The As_N–Fe_Ga pair in wurtzite gallium(III) nitride (charge +1, spin 2, about C3v symmetry, nucleus: N with 1 Fe at 1.91 Å and 3 Ga at 1.95 to 1.98 Å, 1.91 Å from the atom with the most spin, mean of 3 alike) was studied in r2SCAN on HSE06 geometries (remark: may be spin-contaminated; the sign means little, as η is near 1), where its ¹⁴N nuclear quadrupole coupling constant equals 0.56 MHz.
Within r2SCAN on HSE06 geometries, the Ge_Al–V_N pair in wurtzite aluminum nitride (P63mc) (charge -1, spin 1/2, about Cs symmetry, nucleus: N with 4 Al at 1.86 to 1.92 Å, 3.57 Å from the atom with the most spin, mean of 2 alike) (remark: this charge is never the stable one) is found to have a ¹⁴N nuclear quadrupole coupling constant of 0.25 MHz and a spin-up minus spin-down electron count in the atom's Voronoi cell of 0.062 electrons.
Within r2SCAN on HSE06 geometries, the Mg_B–O_N pair in hexagonal boron nitride (at the measured lattice, charge +1, spin 1/2, about Cs symmetry, nucleus: N with 3 B at 1.44 to 1.45 Å, 2.43 Å from the atom with the most spin, mean of 2 alike, the lower in isotropic coupling's size of 2 such) (remark: the sign means little, as η is near 1) is found to have a ¹⁴N nuclear quadrupole coupling constant of 0.21 MHz.
Within r2SCAN on HSE06 geometries, the B_Si–Mg_Si pair in β-silicon nitride (P63/m) (charge 0, spin 1/2, about C1 symmetry, nucleus: N with 1 N at 1.44 Å and 3 Si at 1.88 to 2.03 Å, 1.44 Å from the atom with the most spin) is found to have a ¹⁴N nuclear quadrupole coupling constant of 3.99 MHz and a spin-up minus spin-down electron count in the atom's Voronoi cell of 0.049 electrons.
Within r2SCAN on HSE06 geometries, the N_O–N_O pair in hexagonal lanthanum(III) oxide (P-3m1) (charge +2, spin 1, on the O site with 6 La at a mean 2.73 Å and the O site with 4 La at a mean 2.39 Å, about Cs symmetry, nucleus: N with 1 N at 1.26 Å and 6 La at 2.69 to 3.08 Å, part of the defect and with the most spin) is found to have a ¹⁴N nuclear quadrupole coupling constant of 0.28 MHz and a spin-up minus spin-down electron count in the atom's Voronoi cell of 0.819 electrons.